We ran r2SCAN shifted to the HSE06 gap on cubic Na$_{6}$ZnF$_{8}$ (Fm-3m, No. 225) and found that its RI (long-wavelength limit) is 1.34, its electronic dielectric constant is 1.80, its RI at 589 nm is 1.35, its Abbe value is 99, its energy at which direct absorption first reaches 1 per micrometre is 8.56 eV and its calculated blueshift of the absorption onset from the bandgap is 1.16 eV.
We ran r2SCAN+U shifted to the HSE06 gap on rhombohedral RbMn(NO$_{2}$)$_{3}$ (R3, No. 146) and found that its RI (long-wavelength limit) is 1.71, its electronic dielectric constant is 2.92, its RI at 589 nm is 1.74, its static electronic birefringence is 0.020, its optical birefringence at 589 nm is 0.019 and its Abbe value is 28.
When monoclinic TlPb$_{3}$Br$_{7}$ (C2/m, No. 12) is calculated with r2SCAN+rVV10 shifted to the HSE06 gap, the RI (long-wavelength limit) is 2.29, the electronic dielectric constant is 5.24, the RI at 589 nm is 2.42, the static electronic birefringence is 0.114, the optical birefringence at 589 nm is 0.155 and the Abbe value is 13.
We ran r2SCAN shifted to the HSE06 gap on Na2Al2O(BO3)2 (P-31c) and found that its RI (long-wavelength limit) is 1.53, its electronic dielectric constant is 2.34, its RI at 589 nm is 1.54, its static electronic birefringence is 0.054, its optical birefringence at 589 nm is 0.056 and its Abbe value is 68.
We ran r2SCAN+rVV10 shifted to the HSE06 gap on triclinic C$_{15}$H$_{14}$F$_{2}$O$_{3}$S (P-1, No. 2) and found that its RI (long-wavelength limit) is 1.74, its electronic dielectric constant is 3.04, its RI at 589 nm is 1.78, its static electronic birefringence is 0.299, its optical birefringence at 589 nm is 0.337 and its Abbe value is 27.
When C5H9LuN2O8 (C2221) is calculated with r2SCAN+rVV10 shifted to the HSE06 gap, the RI (long-wavelength limit) is 1.60, the electronic dielectric constant is 2.57, the RI at 589 nm is 1.62, the static electronic birefringence is 0.058, the optical birefringence at 589 nm is 0.059 and the Abbe value is 52.
When rhombohedral ZnInPS (R3m, No. 160) is calculated with r2SCAN shifted to the HSE06 gap, the RI (long-wavelength limit) is 2.64, the electronic dielectric constant is 6.95, the RI at 589 nm is 2.88, the static electronic birefringence is 0.029, the optical birefringence at 589 nm is 0.043 and the energy at which direct absorption first reaches 1 per micrometre is 1.84 eV.
When monoclinic C$_{18}$H$_{15}$BrO$_{3}$ (P2$_{1}$, No. 4) is calculated with r2SCAN+rVV10 shifted to the HSE06 gap, the RI (long-wavelength limit) is 1.77, the electronic dielectric constant is 3.15, the RI at 589 nm is 1.83, the static electronic birefringence is 0.121, the optical birefringence at 589 nm is 0.137 and the Abbe value is 19.
We ran r2SCAN shifted to the HSE06 gap+SOC on monoclinic Pb$_{2}$CdSnCl$_{8}$ (P2/m, No. 10) and found that its RI (long-wavelength limit) is 2.06, its electronic dielectric constant is 4.23, its RI at 589 nm is 2.15, its static electronic birefringence is 0.038, its optical birefringence at 589 nm is 0.029 and its Abbe value is 14.
When triclinic C$_{12}$H$_{9}$BrClN$_{3}$O$_{4}$ (P-1, No. 2) is calculated with r2SCAN+rVV10 shifted to the HSE06 gap, the RI (long-wavelength limit) is 1.83, the electronic dielectric constant is 3.34, the RI at 589 nm is 1.90, the static electronic birefringence is 0.306, the optical birefringence at 589 nm is 0.374 and the Abbe value is 13.
When tetragonal Cd$_{2}$OSe (I-42d, No. 122) is calculated with r2SCAN shifted to the HSE06 gap, the RI (long-wavelength limit) is 2.56, the electronic dielectric constant is 6.54, the RI at 589 nm is 2.51, the static electronic birefringence is 0.081, the optical birefringence at 589 nm is 0.174 and the energy at which direct absorption first reaches 1 per micrometre is 0.88 eV.
When hexagonal BaI$_{2}$ is calculated with r2SCAN+rVV10 shifted to the HSE06 gap, the RI (long-wavelength limit) is 2.05, the electronic dielectric constant is 4.22, the RI at 589 nm is 2.12, the static electronic birefringence is 0.026, the optical birefringence at 589 nm is 0.030 and the Abbe value is 22.
When trigonal Ba$_{2}$SrSb$_{2}$ (P-3m1, No. 164) is calculated with r2SCAN+rVV10 shifted to the HSE06 gap, the RI (long-wavelength limit) is 3.01, the electronic dielectric constant is 9.06, the RI at 589 nm is 3.35, the static electronic birefringence is 0.114, the optical birefringence at 589 nm is 0.017 and the energy at which direct absorption first reaches 1 per micrometre is 1.19 eV.
We ran r2SCAN+rVV10 shifted to the HSE06 gap on C10H14N3O8P (P-1) and found that its RI (long-wavelength limit) is 1.84, its electronic dielectric constant is 3.38, its RI at 589 nm is 1.96, its static electronic birefringence is 0.480, its optical birefringence at 589 nm is 0.626 and its Abbe value is 6.7.
We ran r2SCAN+U shifted to the HSE06 gap on Rb2Ni(SeO4)2·6H2O (P21/c) and found that its RI (long-wavelength limit) is 1.56, its electronic dielectric constant is 2.43, its RI at 589 nm is 1.57, its static electronic birefringence is 0.011, its optical birefringence at 589 nm is 0.012 and its Abbe value is 62. As measured, it has a size of the birefringence of 0.0192 (monoclinic Tutton's salt, single crystal, at 589 nm).
We ran r2SCAN+rVV10 shifted to the HSE06 gap on monoclinic La$_{3}$ScS$_{6}$ (P2$_{1}$/m, No. 11) and found that its RI (long-wavelength limit) is 2.55, its electronic dielectric constant is 6.50, its RI at 589 nm is 2.76, its static electronic birefringence is 0.015, its optical birefringence at 589 nm is 0.021 and its energy at which direct absorption first reaches 1 per micrometre is 2.47 eV.
We ran r2SCAN+rVV10 shifted to the HSE06 gap on tetragonal TlInPo$_{2}$ (I4/mcm, No. 140) and found that its RI (long-wavelength limit) is 3.93, its electronic dielectric constant is 15.4, its RI at 589 nm is 4.87, its static electronic birefringence is 0.144, its optical birefringence at 589 nm is 0.933 and its energy at which direct absorption first reaches 1 per micrometre is 0.99 eV.
We ran r2SCAN shifted to the HSE06 gap on triclinic Cd$_{2}$(HF$_{2}$)(PF$_{6}$)F$_{2}$ (P-1, No. 2) and found that its RI (long-wavelength limit) is 1.50, its electronic dielectric constant is 2.24, its RI at 589 nm is 1.50, its static electronic birefringence is 0.036, its optical birefringence at 589 nm is 0.038 and its Abbe value is 89.
When orthorhombic SrPb$_{2}$Se$_{3}$ (Immm, No. 71) is calculated with r2SCAN shifted to the HSE06 gap+SOC, the RI (long-wavelength limit) is 3.45, the electronic dielectric constant is 11.9, the RI at 589 nm is 4.01, the static electronic birefringence is 0.449, the optical birefringence at 589 nm is 0.266 and the energy at which direct absorption first reaches 1 per micrometre is 1.19 eV.
When NdI2Br (C2/m) is calculated with r2SCAN+rVV10 shifted to the HSE06 gap, the RI (long-wavelength limit) is 2.00, the electronic dielectric constant is 3.99, the RI at 589 nm is 2.08, the static electronic birefringence is 0.075, the optical birefringence at 589 nm is 0.095 and the Abbe value is 16.
We ran r2SCAN shifted to the HSE06 gap on monoclinic Th$_{2}$(BO$_{4}$)(PO$_{4}$) (P2$_{1}$/c, No. 14) and found that its RI (long-wavelength limit) is 1.91, its electronic dielectric constant is 3.64, its RI at 589 nm is 1.93, its static electronic birefringence is 0.038, its optical birefringence at 589 nm is 0.039 and its Abbe value is 59.
When rhombohedral Ba$_{3}$ScIrO$_{6}$ (R-3c, No. 167) is calculated with r2SCAN shifted to the HSE06 gap, the RI (long-wavelength limit) is 2.16, the electronic dielectric constant is 4.66, the RI at 589 nm is 2.23, the static electronic birefringence is 0.138, the optical birefringence at 589 nm is 0.169 and the Abbe value is 22.
We ran r2SCAN+U+rVV10 shifted to the HSE06 gap on tetragonal NaMnInCl$_{6}$ (P4$_{2}$nm, No. 102) and found that its RI (long-wavelength limit) is 1.80, its electronic dielectric constant is 3.25, its RI at 589 nm is 1.84, its static electronic birefringence is 0.019, its optical birefringence at 589 nm is 0.018 and its Abbe value is 30.
We ran r2SCAN shifted to the HSE06 gap on triclinic PrB$_{2}$O$_{4}$Cl (P-1, No. 2) and found that its RI (long-wavelength limit) is 1.79, its electronic dielectric constant is 3.19, its RI at 589 nm is 1.81, its static electronic birefringence is 0.046, its optical birefringence at 589 nm is 0.047 and its Abbe value is 51.